Calculated properties

Si3Ge2Sn (P3m1) was studied in PBEsol (remark: doubtful), where its shear modulus (Hill average) equals 40.80 GPa, its Young's modulus (Hill average) equals 103.0 GPa, its elastic constant C11 equals 125.6 GPa, its elastic constant C12 equals 54.13 GPa, its elastic constant C13 equals 33.76 GPa and its elastic constant C33 equals 153.4 GPa.

Within PBE, the (11-20) face of yttrium nickel bismuth antimonide (Y2Ni2BiSb) (R3m) (film thickness 6.8 Å) is found to have a surface energy of 1.16 J/m2.

The (11-20) face of sodium bismuth sulfide (NaBiS2) (R-3m) (film thickness 4.1 Å) was studied in revPBE, where its electron affinity equals 2.49 eV.

P incorporated on the Te sublattice (site 4 of 5) in ordered W0.5Mo0.5Te1.25S0.25Se0.5 (Cm) (1/10 substitution) was studied in rVV10, where its calculated widest gap near the Fermi level equals 0.320 eV and its calculated gap between filled and empty levels equals 0.000 eV.